Computed values

crystal, case, theory, remark, result
Si(111) with one H on each top Si atom, "etch step (*Si)3SiCl + Cl2(g) → (*Si)2SiCl2 + *SiCl (Cl2 breaking the Si-Si back bond), lateral cell area of 1.15 nm²", HSE06-D3(BJ)//r²SCAN+rVV10 with a ωB97M-V cluster correction, "r2SCAN+rVV10 missed its lab check on barriers; a ligand bridges two atoms, which the equation doesn't show; a lower path may exist; other bonds change too", activation energy of the reverse reaction 1.67 eV
near-interface N dangling bond back-bonded to two Si for Si₄O₅N₂ on Si(001), "4.6 Å into the amorphous Si4O5N2 from interface 2, total charge 0, reaction: N• + H2 → N-H + H", r²SCAN+rVV10, one path at one site in one model; not checked against measurements, reverse reaction barrier 0.60 eV
"V_O defect in the interface region of a-SiO₂ on a-InGaZnO₄, interface model 2", "2.1 Å into the amorphous InGaZnO4 from interface 2, total charge +1, reaction: H in the O vacancy → the vacancy + H on a nearby anion", HISS, one path at one site in one model; an end point may not be fully relaxed; may include a change elsewhere in the stack; the end differs between HSE06 and r2SCAN; not checked against measurements, reverse reaction barrier 1.79 eV
F-terminated α-cristobalite SiO₂(101) (4.9 F nm⁻²), "etch step (*O)SiF3 + HF(g) + H2O(g) → *OH + H2O(g) + SiF4(g) (HF breaking the last Si-O back bond, with H2O as the proton's relay; once the site has reacted with 2 HF), periodic slab with a lateral area of 1.63 nm²", rev-vdW-DF2//r²SCAN+rVV10, r2SCAN+rVV10 missed its lab check on barriers; a higher saddle may lie on the way; the saddle covers only a later part of the step; the saddle covers only part of the step, "backward activation energy E_a,b (adsorbed products as reference) 0.71 eV"
"near-interfacial V_O in an amorphous HfO₂/InGaZn₄O₇ bilayer, both layers amorphous", "1.8 Å into the amorphous InGaZn4O7 from interface 1, total charge +2, reaction: H in the O vacancy + H on a nearby anion → the vacancy + H2", r2SCAN, one path at one site in one model; not checked against measurements, reverse reaction barrier 0.13 eV
clean (110) facet of rutile-structured TiO₂, "etch step *TiBr + HBr(g) → *TiBr-Br + H (on 1 O) (HBr splitting its H-Br bond; once the site has reacted with 1 HBr), lateral cell area of 1.15 nm²", r²SCAN+rVV10, not checked against measurements; a barrierless path may exist; a higher saddle may lie on the way; a lower path may exist; other bonds change too; sensitive to the slab's thickness; the product isn't quite the equation's; the saddle covers only a later part of the step; the saddle covers only part of the step, activation energy of the reverse reaction 0.37 eV
AlN(0001) with adsorbed H, "reaction Mg(C5H5)2(g) + H* → MgC5H5* + C5H6(g) (exchange with a surface group; the molecule's C atom bonds to the surface group's H atom, and the rest of the molecule stays on the surface) at a surface Al atom, 3/4 ML H, 1.00 nm² supercell", HSE06-D3(BJ)//r²SCAN+rVV10, not checked against measurements; the product isn't quite the equation's, "energy barrier of the reverse surface reaction, from adsorbed products 2.47 eV"
a Si dangling bond (backed by three O) near the interface of SiO2 on Si0.75Ge0.25(110) strained to Si, "4.3 Å into the amorphous SiO2 from interface 2, total charge 0, reaction: Si• + H2 → Si-H + H", r2SCAN, one path at one site in one model; the products have a lower arrangement; the same calculation in HSE06 missed its lab check, reverse reaction barrier 0.05 eV
fluorine-passivated α-Al₂O₃(0001) with 15.3 fluorine atoms per nm², "ligand transfer F* + CCl4 → Cl* + CFCl3, which hands Cl to a top Al atom (originally bonded to 3 O and 3 F), lateral cell area of 1.37 nm²", RPBE//r²SCAN+rVV10, r2SCAN+rVV10 missed its lab check on barriers; a lower path may exist; a surface atom is also pulled from its site; its electronic state is in doubt, reverse barrier height referenced to an intermediate 0.42 eV
a regular O atom near the interface of amorphous Al2O3 on amorphous InGaZnO4, "3.1 Å into the amorphous Al2O3 from interface 2, total charge +1, reaction: O-H → H on another O, sought towards the channel's middle", r2SCAN, one path at one site in one model; may include a change elsewhere in the stack; an end point may not be fully relaxed; the products have a lower arrangement; not checked against measurements, reverse reaction barrier 0.28 eV; energy change of the reaction (products minus reactants) -0.19 eV
"H/Si(001)-(2×1), H-covered everywhere but the reaction site", "reaction SiH3* → SiH* + H2(g) (elimination from an adsorbed fragment; the group's H leaves with one of its own H atoms) at the two atoms of one dimer (Ge-SiH3 and Ge-H), 2.36 nm² slab cell", ωB97M-V//r²SCAN+rVV10 with a CCSD(T) cluster correction, not checked against measurements; other bonds change too, "energy barrier of the reverse surface reaction, from adsorbed products 0.34 eV"
an O vacancy near the interface of Al2O3 on As-terminated In0.5Ga0.5As(001), "1.8 Å into the amorphous Al2O3 from interface 1, the upper As-terminated (001) face of In0.5Ga0.5As against Al2O3, total charge +1, reaction: H in the O vacancy → the vacancy + H on a nearby anion", HISS, "one path at one site in one model; an end point may not be fully relaxed; may include a change elsewhere in the stack; more than one step, with one saddle converged; the path dips below its end; not checked against measurements", reverse reaction barrier 0.72 eV
"threefold-coordinated Si atom with one dangling bond and three N neighbours, near the interface between Si₃N₄ and the polar faces of Al₀.₂₅Ga₀.₇₅N", "1.0 Å into the amorphous Si3N4 from interface 2, the N face, (000-1), of Al0.25Ga0.75N against Si3N4, total charge +1, reaction: Si-H + H on an anion → bare Si + H2", HSE06, one path at one site in one model; the bonds that change differ from those named; the end is hardly a minimum; not checked against measurements, reverse reaction barrier 0.02 eV; energy change of the reaction (products minus reactants) 1.85 eV
SiO₂/Si(001) (model 2), "Si dangling bond (backed by three Si, a centre of the Pb family) near the interface, 1.2 Å into the Si from interface 2, total charge 0, reaction: Si-H + HF → Si-F + H2", r2SCAN, one path at one site in one model; the products have a lower arrangement; not checked against measurements, reverse reaction barrier 1.86 eV; energy change of the reaction (products minus reactants) -0.29 eV
Si dangling bond with three O back bonds near the interface of SiO₂ on 4H-SiC{0001} polar faces, "4.6 Å into the amorphous SiO2 from interface 1, the Si face, (0001), of 4H-SiC against SiO2, total charge 0, reaction: Si-H + NH3 → Si-NH2 + H2", RPBE, one path at one site in one model; an end point may not be fully relaxed; not checked against measurements, reverse reaction barrier 2.33 eV
"near-interface dangling-bond defect on a Si atom bonded to three other Si atoms, in HfO₂/SiO₂ on (001) silicon", "0.6 Å into the Si from interface 4, the lower (001) face of Si against SiO2, total charge 0, reaction: Si• + H2 → Si-H + H", RPBE, "one path at one site in one model; the released atom ends up bonded, not free; an end point may not be fully relaxed; more than one step, with one saddle converged; the path dips below its end; the same calculation in HSE06 missed its lab check", reverse reaction barrier 0.75 eV